r²SCAN run on Sc4Zn2SeS (space group Amm2), 1 + 1 superlattice finished: calculated band gap = 0.00 eV
r²SCAN run on YPtSiGe (space group Amm2), 1 + 1 superlattice finished: density of states within about 0.4 eV of the Fermi level = 0.295 states/eV per atom